{"formula": "Ag5 Cr2 Ni5 O12", "sg": "#5", "xc": "DFT (r2SCAN)", "largest spin moment on one atom [μB]": 2.870}